Calculated properties

crystal; space group; system; theory; remark; result; expt.
triclinic Bi16AuZr15O56; P1; -; DFT (r2SCAN); the magnetic order is undecided; site magnetic moment (max.) 0.25 μB; -
trigonal GaAlS3; P3c1; -; r²SCAN+rVV10; -; "density ρ 3.17 g cm⁻³; energy above the lowest-energy combination of other phases 18 meV/atom; E_coh 4.22 eV per atom"; -
hexagonal PtIn (20-21); P63/mmc; -; DFT (r2SCAN); -; work function Φ 4.29 eV; -
cubic Mg4MnRh6P6; Im-3m; -; DFT (r2SCAN); -; "site magnetic moment (max.) 3.96 μB; J_s 0.00 T; magnitude of the spin polarization at the Fermi level 0.00 %; energy of the lowest non-ferromagnetic order relative to the ferromagnetic state -5.2 meV per magnetic atom"; -
hexagonal Th7Sb6F10; P-6; -; DFT (r2SCAN); -; heat of formation -2.83 eV per atom; -
NbGa2; I41/amd; (116) surface, slab: large; DFT (r2SCAN); -; H adsorption energy (r2SCAN) -0.38 eV; -
α-trimagnesium dinitride; -; He interstitial; DFT (r2SCAN); -; "single-atom helium binding energy in the host -1.28 eV; volume change on inserting one He atom 3.0 Å3; net cell magnetic moment change ΔM for one added He atom 0.00 μB"; -
tetragonal LaBiOSe2; P4/nmm; -; vdW-DF-cx; -; magnetic moment per atom 0.00 μ_B/atom; -
monoclinic Li17MnTiTa17O36; Cm; -; hybrid DFT (HSE06); -; calculated energy gap 2.45 eV; -
Mg2Ni3Pt; P63/mmc; -; DFT (r2SCAN); -; heat of formation -0.36 eV per atom; -
cubic Re3As7; Im-3m; -; r²SCAN+rVV10; -; "density ρ 10.68 g cm⁻³; energy above the lowest-energy combination of other phases 11 meV/atom; E_coh 4.59 eV per atom; DOS at E_F 0.56 per eV per atom"; -
MgHg2Se2S; Cmc21; (100) surface; r²SCAN+rVV10; -; valence band maximum below the vacuum level 6.18 eV; -
orthorhombic Cs3CaSn2Br9; Ima2; H interstitial; r²SCAN+rVV10, against HSE06's band edges; -; "donor ionization energy ΔE_D from the conduction band edge 1.58 eV; defect acceptor level above the valence band edge 0.16 eV; deepest defect energy level (above the VBM or below the CBM, whichever is closer) 0.16 eV"; -
LiMg2Al2PTe4; C2; -; evGW0 from r²SCAN; -; minimum direct band gap (evGW0) 3.91 eV; -
trigonal CsPaAs2; P-3m1; -; DFT (r2SCAN); -; calculated energy gap 1.22 eV; -
rhombohedral Ba6BiAl(BO3)6 (3-2-12); R-3; against: Si; band alignment (HSE06, as a correction to r²SCAN+rVV10); about 0.6 eV more on a face of like energy; HSE06 conduction band offset relative to silicon 3.72 eV; -
LTT La2NiO4; -; -; r²SCAN+U; -; "density ρ 6.95 g cm⁻³; energy above the lowest-energy combination of other phases 10 meV/atom"; La2NiO4 (Fmmm): density = 7.02 g/cm³ (powder, 298 K, from literature cell parameters, X-ray density)
monoclinic Ga3SbBr6; P21; -; r²SCAN+rVV10; -; B_0 11 GPa; -
tetragonal WMnIr2; P4/mmm; -; the RPA on formation and cohesion (on r²SCAN's orbitals); from α-Mn; energy of formation from the elements within the RPA -0.36 eV per atom; -
monoclinic ordered Sn0.75Ge0.25O2 (20-1); P2/m; -; DFT (r2SCAN); -; valence band maximum below the vacuum level 7.79 eV; -
trigonal barium metaniobate (BaNb2O6); P-3c1; -; hybrid DFT (HSE06); -; heat of formation -2.97 eV per atom; -
orthorhombic Li4Sr4Sb3As (010); Pmn21; -; r²SCAN+rVV10; -; surface energy per unit area 0.78 J/m^2; -
monoclinic K3InS3; C2/m; -; DFT (r2SCAN); -; calculated energy gap 2.87 eV; -
triclinic La4Sc4AsSe10Br; P1; -; DFT (r2SCAN); -; heat of formation -2.10 eV per atom; -
orthorhombic iridium monoboride (IrB); Cmcm; -; DFT (r2SCAN); -; V/N 11.5 Å3/atom; -
Cu(N2)(AsF6); P21/c; -; r²SCAN+rVV10; -; B_0 14 GPa; -
monoclinic BiSb3S6; P21/m; -; G0W0 from r²SCAN (with r²SCAN's spin-orbit coupling added); -; lowest direct bandgap relative to the fundamental bandgap (one-shot GW with spin-orbit interaction) 0.09 eV; -
orthorhombic LiCdAlTe3 (110); C2221; -; r²SCAN+rVV10; about 0.8 eV more on a face of like energy; "VBM depth below vacuum (semi-local functional) 5.05 eV; semilocal electron affinity χ = E_vac − E_C 2.73 eV"; -
trigonal GaZrAsO6; P312; -; hybrid DFT (HSE06); -; heat of formation -2.20 eV per atom; -
Ir4Si3As2Te3; Pc; -; DFT (r2SCAN); -; ε_∞ (r2SCAN) 17.16; -
tetragonal Nb4Ni14TlSb2; I4/mmm; -; DFT (r2SCAN); -; "density ρ 8.97 g cm⁻³; energy above the lowest-energy combination of other phases 39 meV/atom; E_coh 4.89 eV per atom; DOS at E_F 0.41 per eV per atom"; -
tetragonal MgGa4As2S4; I-42d; -; r²SCAN+rVV10; -; heat of formation -0.80 eV per atom; -